First-principles data

| Compound | System | Method | Remark | lg of the uptake rate on TiN(100) relative to that on SiO2, at 150 °C | lg of the uptake rate on TiN(100) relative to that on SiO2, at 250 °C | lg of the uptake rate on TiN(100) relative to that on SiO2, at 350 °C |
|---|---|---|---|---|---|---|
| uncovered TiN(100) compared with amorphous SiO2 having an OH density of 4.1 nm⁻² | initial uptake of dicarbonyl(cyclopentadienyl)cobalt with no inhibitor, precursor at 10 Pa | transition-state theory on r2SCAN+rVV10 (no better than guessing on published processes) | this method missed its lab check on sticking probabilities; first steps on ideal surfaces, not a film's selectivity; one patch of a glass that a learned potential made; the slab has a lower form; this approach missed its lab check on selectivity; uptake on SiO2 may be too low; uptake on TiN(100) may be too high | 17.9 | 15.4 | 13.6 |